Calculated properties

shorted capacitor of tetragonal (P42/nmc) HfO2 (100) between RuAl(110) electrodes, 8 cation planes thick, clamped to the polar phase's lattice, pseudocubic indices, fourfold axis in the plane along the polar phase's long axis, CsCl-type RuAl strained to fit the film, abrupt single-domain model; TASK on r²SCAN+rVV10 geometries (remark: the same calculation in HSE06 missed its lab check; the film's middle turned polar); electron barrier (mean of both interfaces) 1.95 eV; hole barrier (mean of both interfaces) 3.87 eV
GaAl3P4 (space group P-43m), Y at the Ga position (Y_Ga), atomically ordered alloy; DD-RSH-CAM; only stable charge 0.00 e
monoclinic hafnia (space group P21/c), Zr–C defect pair (Zr_Hf–C_O), net charge -1, electron spin 1/2, host O site with 4 bonds to Hf averaging 2.20 Å, symmetry close to C1; PBEsol on HSE06 geometries (remark: this charge is never the stable one); net spin on all the C atoms 0.64 electrons; net spin on all the Hf atoms 0.10 electrons; net spin on all the O atoms 0.23 electrons; net spin on all the Zr atoms 0.03 electrons
Si–Ge bond cleavage in Si(GeH3)(OH)2-GeH3 (a cluster model of SiGe) by OH⁻ in aqueous solution, etchant at 1 mol/L, no additional explicit waters, associative path; ωB97M-V/SMD//B3LYP-D4 (remark: this method missed its lab check; with so few waters the barrier may be far off; ωB97M-V's barriers for Ge and SiGe are far above those from measured etch rates); gas-phase electronic part of the Gibbs energy barrier at 25 °C 21.1 kJ/mol; continuum solvation part of the Gibbs energy barrier at 25 °C 28.8 kJ/mol; zero-point part of the Gibbs energy barrier at 25 °C -0.5 kJ/mol; thermal enthalpy part of the Gibbs energy barrier at 25 °C -3.5 kJ/mol; entropic (-TΔS) part of the Gibbs energy barrier at 25 °C 8.7 kJ/mol
(0001) slab in vacuum with 7 cation layers cleaved from bulk wurtzite AlN (space group P6_3mc), 2×2 slab, 3 OH⁻ on the positive face and 3 H⁺ on the negative face, 1 Sc on the Al sublattice of the middle layers per 33 Å² cell; r²SCAN+rVV10 (remark: not checked against measurements); mean change on doping in the bond vectors of cation layer 1 (counted from the polarization's positive face) 0.01 Å; mean change on doping in the bond vectors of cation layer 2 (counted from the polarization's positive face) 0.02 Å; mean change on doping in the bond vectors of cation layer 3 (counted from the polarization's positive face) 0.05 Å; mean change on doping in the bond vectors of cation layer 4 (counted from the polarization's positive face) 0.08 Å; mean change on doping in the bond vectors of cation layer 5 (counted from the polarization's positive face) 0.04 Å; mean change on doping in the bond vectors of cation layer 6 (counted from the polarization's positive face) 0.01 Å
OH-terminated α-Al2O3(0001) with 15.3 bridging OH nm⁻², those unreacted O-H bonds that were held in place (16 per cell) around the step O-H* + SiMe3(NMe2) → O-SiMe3* + HNMe2, A_cell = 1.4 nm²; finite-field PBEsol (remark: not checked against measurements; each bond is taken as a local mode); summed infrared intensity of their stretches (before the step, field normal to the surface) 85 km/mol
In–P bond oxidation in In(OH)2(H2O)-PH2 (InP cluster model) by aqueous Br2, multistep oxidation in 1 M etchant with 3 extra explicit solvent waters; ωB97M-V/C-PCM//B3LYP-D4 (remark: this method missed its lab check; no saddle was found, so a constrained structure stands in for it; includes the metal's uptake of water; the metal may hold too few waters); Gibbs energy of the first transition state relative to the separated reactants (P-Br forms and Br-Br breaks, 25 °C) -6.5 kJ/mol
amorphous In-Ga-Zn oxide (In:Ga:Zn = 3:2:1), hydroxyl's O at interstitial H (charge +1); LAK on r²SCAN geometries (remark: such values missed their lab check; a learned potential made the glass; some sites include a lasting rearrangement of the glass); size of the quadrupole coupling C_Q of ¹⁷O (mean over 32 sites) 5.61 MHz; size of the quadrupole coupling C_Q of ¹⁷O (lowest of 32 sites) 4.48 MHz; size of the quadrupole coupling C_Q of ¹⁷O (highest of 32 sites) 6.95 MHz; scatter (1σ) of the size of the quadrupole coupling C_Q of ¹⁷O (over 32 sites) 0.69 MHz; size of the quadrupole coupling C_Q of ¹⁷O (mean over the 3 sites where it's bonded to 1 Ga and 1 Zn) 6.42 MHz; size of the quadrupole coupling C_Q of ¹⁷O (mean over the 4 sites where it's bonded to 2 In) 5.56 MHz
wurtzite GaN (space group P63mc), Sc on Ga's site next to Si on Ga's site, charge +1; r2SCAN (remark: such values missed their lab check); initial-state N 1s binding-energy shift from the perfect crystal (one atom 3.5 Å from the defect's centre, the higher in value of 2 sorts there) 0.50 eV
amorphous 1:1:2 indium-gallium-zinc oxide, O atom (bonded to 1 Ga and 2 Zn; 3.51 Å from the defect) at an O vacancy (charge 0; the missing O was bonded to 1 In, 1 Ga and 2 Zn; nearest metals Zn at 1.8 Å, In at 1.9 Å, Zn at 1.9 Å, Ga at 2.5 Å and Zn at 3.4 Å); r2SCAN (remark: not checked against measurements; a learned potential made the glass; with the core hole its sign may differ); initial-state O 1s binding-energy shift (relative to its element's mean in the defect-free film) -0.26 eV; initial-state O 1s binding-energy shift (relative to the same atom without the defect) -0.02 eV
Ru(0001) surface with a (2×2) overlayer of O in hcp hollows at 0.25 ML coverage, gain peak (mostly the rock of CH3 bonded to N) in the infrared difference spectrum (after less before, reacting groups only, field normal to the surface, 20 cm-1 line width) of the step SiMe3(NMe2) → SiMe3* + NMe2*, A_cell = 1.0 nm²; r²SCAN+rVV10 (remark: not checked against measurements; the product may have lower forms); infrared intensity gained (per cell, as that of one line of the same height) 1.1 km/mol
reactant complex of the gas-phase ligand exchange Mo(CH2CHCH2)Cp(CO)2 + Al(C2H5)3 → Mo(C2H5)Cp(CO)2 + Al(CH2CHCH2)(C2H5)2, singlet spin state; r²SCAN-D4//ωB97X-D3(BJ) (remark: not checked against measurements); enthalpy at 298 K relative to the separated reactants -31.5 kJ/mol